Computed values

rutile TiO2 codoped with 1 Al_Ti and 1 F_O per 8 f.u. (coherent (101) epitaxy on RuO2, most stable of the configurations tested, P1, ideal rutile setting, single-domain state at 0 K, strain held fixed) was studied in LDA (remark: the same calculation in r2SCAN+rVV10 missed its lab check; for one orientation of the dopants; undoped rutile TiO2 comes out much too soft), where its mean static dielectric constant ε_0 equals 86.1, its out-of-plane static κ equals 94.2, its a-axis static dielectric constant equals 87.0, its static relative permittivity along the b axis equals 71.9 and its c-axis static κ equals 99.3. Within r²SCAN+rVV10, a free-standing (-111) slab of monoclinic (P21/c) Hf0.5Zr0.5O2 with 2 cation layers (alternating Hf and Zr planes, bare surfaces) (remark: not checked against measurements) is found to have a layer-averaged bond length for cation layer 1 (layer 1 at the face with the higher vacuum level) of 2.114 Å and a layer-averaged bond length for cation layer 2 (layer 1 at the face with the higher vacuum level) of 2.115 Å. Within B3LYP-D4/C-PCM, the third transition state in the aqueous cleavage of the Ga-P bond of Ga(OH)2(H2O)-PH2 (a cluster model of GaP) by HF (1 further explicit water, etchant at 1 mol/L, a path on which the metal first binds the new group; at this point: Ga-P breaks) is found to have a distance between the central Ga and the leaving P of 3.814 Å and a magnitude of the imaginary frequency ν‡ of 48 cm⁻¹. Within HSE06 ΔSCF on r²SCAN+rVV10 geometries, a C atom (bonded to 3 H and C; one of 2 alike) of intact adsorbed HNEt2 on amorphous Al2O3 with 7.2 OH per nm² (coverage 0.90 per nm²) (remark: not checked against measurements; one small patch, and a learned potential made the glass; the surface is metastable, as it has a lower form) is found to have a core-level C 1s binding-energy shift (relative to C bonded to 3 H and C in gaseous HNEt2) of -0.14 eV.